Simulation summary

[HSE06] K2NiF4-type Rb2MgF4 (I4/mmm): volume = 16.5 Å³/atom